formula, symmetry, case, functional, remark, result
H/Si(111) (initially one H atop each surface Si) with 2.6 × 10¹⁴ cm⁻² of added HCl, -, "recoil ejection of H from the surface, 1.15 nm² slab at 0 K, H launched at 3.776 eV along the outward normal from 0.70 Å below the top atom, 1 bond to substrate Si, single run", r2SCAN molecular dynamics, -, H height change z(2.12 fs) − z(0) 0.53 angstrom; H height change z(4.94 fs) − z(0) 1.05 angstrom; H height change z(9.27 fs) − z(0) 1.57 angstrom; H height change z(15.63 fs) − z(0) 2.08 angstrom
a-SiO2 with a surface OH coverage of 4.1 per nm², -, "(2,4-dimethylpentadienyl)(ethylcyclopentadienyl)ruthenium adsorbed on a full inhibitor layer of bis(dimethylamino)dimethylsilane (bound by SiMe2(NMe2)2 + H* → SiC4H12N* + C2H7N; 2.1 per nm²), less one molecule per cell,, A = 1.45 nm², P = 10 Pa", transition-state theory on HSE06-D3(BJ)//r2SCAN+rVV10, not checked against measurements; one patch of a glass that a learned potential made; the reference layer relaxed to a lower form; the slab has a lower form; with estimated vibrations, "log10 θeq of the intact molecule at 250 °C, neglecting reactions -6.6"
single Sb atom on freestanding 1T-PtSe2 monolayer with two Se vacancies at nearest sites on opposite faces, -, -, rev-vdW-DF2 on r2SCAN+rVV10 geometries, the same calculation in r2SCAN+rVV10 missed its lab check; may not be converged, "binding energy at the most stable site, relative to the free atom (positive = bound) 4.13 eV; transition-state energy relative to the isolated atom, for passage through the sheet -2.51 eV; energy of the lowest-energy site referenced to the adatom on the pristine sheet -2.88 eV; energy of the penetration transition state referenced to the adatom on the pristine sheet -1.25 eV"
amorphous oxide with a metal composition of In:Ga:Zn = 4:1:1, -, "O atom (bonded to 3 In at 2.07 to 2.14 Å), sample 3, generated by quenching, no defect introduced", LAK on r2SCAN geometries, such values missed their lab check; a learned potential made the glass, ¹⁷O quadrupole coupling C_Q (eQV_zz/h) 2.54 MHz
a-InGaZnO4 at a low density of 5.53 g/cm³, -, "Ga atom (bonded to 4 O; 3.82 Å from the defect) at an O vacancy holding two H (charge +2; as one H on metal and a hydroxyl; the missing O was bonded to 1 In, 1 Ga and 1 Zn; nearest metals Zn at 1.9 Å, In at 2.1 Å, Ga at 2.7 Å, Zn at 3.4 Å and Zn at 3.4 Å)", LAK on r2SCAN geometries, such values missed their lab check; a learned potential made the glass, ⁷¹Ga NMR quadrupolar coupling parameter C_Q 18.1 MHz
surface reaction CHC_ads → C2_ads + H_ads on single-crystal Ru(0001), -, -, harmonic transition-state theory on rev-vdW-DF2, this method missed its lab check on barriers, "log10(k1/s⁻¹), forward step, T = 200 °C 0.7; log10(k1/s⁻¹), forward step, T = 300 °C 2.9; log10(k1/s⁻¹), forward step, T = 400 °C 4.5; 300 °C reverse rate constant per site at unit coverages, log10(k/s⁻¹) 6.3"
the gas-phase dissociation NEtMe → CH3NCHCH3 + H, -, parent molecule: ethylmethylaminyl radical, r2SCAN-D4//ωB97X-D3(BJ), not checked against measurements, dissociation energy at 0 K 1.42 eV
monoclinic HfO2(-111) hydroxylated to 2.3 bridged and 2.3 terminal OH groups/nm², -, "surface Hf atom (bonded to 6 O, and to N of the adsorbate; 1.8 Å below the adsorbate-free surface's top heavy atom; one of 2 alike) beside the adsorbed product of the step O-H* + HfCp(NMe2)3 → O-Hf(NMe2)3* + CpH, areal coverage of 0.76 per square nanometer", HSE06 ΔSCF on r2SCAN+rVV10 geometries, "its lab check passed, but had no case like this; its calibration, in a metal, may not carry over; the product may have lower forms; less sure for a transition metal in a compound", BE(Hf 4f7/2) relative to E_vac of the surface prior to adsorption (single-line experimental calibration) 21.31 eV
"slab model of the tetragonal ZrO2 (100) surface (P42/nmc, free-standing, 3 cation layers)", -, "Miller indices referred to a 3.6 × 3.6 × 5.2 Å cell, clean surface", r2SCAN+rVV10, "not checked against measurements; the film left that phase as it relaxed, and what it became depends on the search", "average Bader charge on the cations of cation plane 1, counting from the surface of higher vacuum energy 2.59 e; average Bader charge on the cations of cation plane 2, counting from the surface of higher vacuum energy 2.63 e; average Bader charge on the cations of cation plane 3, counting from the surface of higher vacuum energy 2.59 e"
scission of surface-bound Co(CH2CHCH2)(CO)2 into surface-bound Co(CO)2 and CH2CHCH2 on Co(0001), -, -, rev-vdW-DF2, this method missed its lab check, barrier height from the adsorbed reactant to the transition state 0.38 eV
dissociation of adsorbed HCl into Cl* and H* on Mo(110) at a Cl precoverage of 8.0 nm⁻², -, surface cell area 1.12 nm², optB88-vdW//rev-vdW-DF2, "not checked against measurements; the layer rearranges into a higher form than its reference, and a lower one may exist", "energy change of the surface reaction, each species adsorbed on its own -1.25 eV"
corundum (alumina), -, "native aluminum interstitial (Al_i), charge -2, spin 1/2, about C3 symmetry, nucleus: O with 4 Al at 1.82 to 2.00 Å, 3.67 Å from the atom with the most spin, mean of 3 alike", r2SCAN on HSE06 geometries, the state is in doubt; in a test radical the isotropic part was over 25% off the all-electron value, isotropic part of the ¹⁷O hyperfine tensor -1.93 MHz; b(¹⁷O) in A∥ = a + 2b -0.31 MHz
3R-molybdenum disulfide, "R3m, #160", hydrogen interstitial defect (H_i), r2SCAN+rVV10 with HSE06 band edges, a lower state may be missing; a charge may not be stable; not checked against measurements, charge-state transition level (1+/0) referenced to the VBM 0.95 eV; charge-state transition level (1+/0) under the CBM 0.48 eV; charge-state transition level (0/1-) referenced to the VBM 1.14 eV; charge-state transition level (0/1-) under the CBM 0.29 eV
bond scission of adsorbed Ti(CH3)F3 that gives TiF3* and CH3* on the Al-terminated (110) surface of Al3Ti, -, -, harmonic transition-state theory on RPBE//rev-vdW-DF2, -, "log10(k1/s⁻¹), forward step, T = 200 °C 5.0; log10(k1/s⁻¹), forward step, T = 300 °C 6.6; log10(k1/s⁻¹), forward step, T = 400 °C 7.6; 300 °C reverse rate constant per site at unit coverages, log10(k/s⁻¹) 8.8"
am-Ga2O3, -, "O atom (bonded to 4 Ga; 2.85 Å from the defect) at an O vacancy (charge 0; the missing O was bonded to 3 Ga; nearest metals Ga at 1.5 Å, Ga at 1.7 Å, Ga at 2.0 Å, Ga at 2.8 Å and Ga at 3.1 Å)", r²SCAN, not checked against measurements; a learned potential made the glass; with the core hole its sign may differ, "O 1s binding energy shift without final-state effects, relative to the O average in the defect-free film 0.13 eV; change in the atom's initial-state O 1s binding energy on introducing the defect 0.10 eV"
polar orthorhombic (Pca21) ZrO2 with Gd on 12.5% of the cation sites and compensating vacancies on 3.12% of the O sites, -, "(111) layer biaxially strained by +2%, one Zr28Gd4O62 quasirandom cell, no configurational averaging", GGA-PBEsol, not checked against measurements; the polar phase is strongly distorted; a more distorted form of the stress-free polar phase is lower, lattice constant a 5.313 angstrom; unit-cell parameter b 5.145 angstrom; unit-cell edge c 5.182 angstrom
slab of Si0.5Ge0.5(100)-(2×1) with each dimer atom capped by a single H and HCl subsequently added at an areal density of 3.3 nm⁻², -, "recoil ejection of SiCl3 from the surface, SiCl3 with 1 Si-Ge bond to the surface given 4.139 eV of translational energy straight out along the normal, its Si starting 1.19 Å under the highest atom, single run in a 1.22 nm² cell at 0 K", r2SCAN molecular dynamics, -, kinetic energy of SiCl3 along the surface normal at t = 22.79 fs 3.46 eV; kinetic energy of SiCl3 along the surface normal at t = 46.99 fs 2.51 eV; kinetic energy of SiCl3 along the surface normal at t = 75.59 fs 1.61 eV; kinetic energy of SiCl3 along the surface normal at t = 112.99 fs 0.82 eV; kinetic energy of SiCl3 along the surface normal at t = 170.19 fs 0.39 eV
coincidence interface of Mo(110) with Ti(0001), -, "15:14 lattice match, 0.4° rotation, strains of 1.4% and -0.6% in Ti", r2SCAN+rVV10, the same calculation in r2SCAN missed its lab check; an idealized interface; the partner has distorted, W_adh 5.33 J m-2
antipolar orthorhombic (Pbca) HfO2 with Lu on 3.12% of the cation sites and Nb on 3.12% of the cation sites, -, "stress-free, one quasi-random Hf30LuNbO64 cell", GGA-PBEsol, not checked against measurements, theoretical bandgap energy (counting any defect levels) 3.19 eV
gaseous Ni(EtCp)2, -, name: bis(ethylcyclopentadienyl)nickel, ωB97M-V//ωB97X-D3(BJ), "the singlet is spin-contaminated, so the true gap is probably about twice this", ΔE_elec(singlet − triplet) 0.44 eV
InGaZnO4 in the R3m structure with 11.1% Ca occupancy of the Zn positions (dopant density 1.4×10²¹ cm⁻³), -, "Ga and Zn on separate crystal planes, periodically arranged neutral dopants, cell fixed to the undoped r2SCAN one, spin-orbit interaction omitted", HSE06 on r2SCAN geometries, not checked against measurements, "doped-to-undoped conduction band velocity ratio at the filling level for one electron per dopant, corrected for supercell band folding 0.99; Bloch spectral weight of the unfolded CB where EF would lie if each dopant donated one electron 97 %; relative Ca weight in conduction-band states at the one-electron-per-dopant filling level 0.3 %; replaced-atom character of the undoped conduction band at the energy corresponding to a filling of one electron per dopant 0.9 %"
polar orthorhombic (Pca21) Hf0.5Zr0.5O2 with C on 3.12% of the cation sites, -, "stress-free, Zr16Hf15CO64 SQS supercell, one configuration", GGA-PBEsol, not checked against measurements, bulk modulus K (VRH) 205 GPa; shear modulus (Voigt–Reuss–Hill average) 100 GPa
anosovite-type tantalum(V) nitride, -, "molybdenum atom occupying a tantalum lattice site (MoTa), 8f Wyckoff site, 6 N neighbours, mean distance 2.09 Å", HSE, -, full width at half maximum of the emission band at 300 K for hole capture at charge 0 0.53 eV
substitutional Si impurity at a lattice site 4.7 Å beneath the (111) surface of Al, -, -, RPBE on rescaled rev-vdW-DF2 geometries, the same calculation in rev-vdW-DF2 missed its lab check on pure metals, formation energy of substitutional Si on the Al site (referenced to the elemental solids) 0.48 eV